Computed values

Task: estimate the r²SCAN result for Ba13Au14As14 (P-3).
Answer: bulk modulus 56 GPa

Q: What does r²SCAN give for monoclinic Zn7Mg4O11 (Cc, #9)?
A: The net moment is 0.00 μB per atom.